Computed values

At the PBEsol level, MgLaCu₂Ge₂ in #164 shows a resistivity times mean free path, ρλ (in the basal plane) of 16.19 10⁻¹⁶ Ω m², a resistivity times mean free path, ρλ (along c) of 14.41 10⁻¹⁶ Ω m², a Poisson's ratio (Hill average) of 0.251, a longitudinal speed of sound in a polycrystal of 4.966 km/s, a transverse speed of sound in a polycrystal of 2.865 km/s and an elastic Debye temperature of 361.4 K.